Calculated properties

Within harmonic transition-state theory on RPBE//rev-vdW-DF2, the elementary step SiH(CH₃)₃* → Si(CH₃)₃* + H* on the Ir(111) surface precovered by 2.5 Me-amd nm⁻² (1.61 nm² cell, Me-amd: N,N'-dimethylacetamidinate) (remark: the path may rise further; only an estimate, as no saddle converged; may be too fast, as any rise to the separated fragments isn't counted) is found to have a log10(sr) at 300 °C, with sr the reactive sticking coefficient without blocking by the layer of -9.0.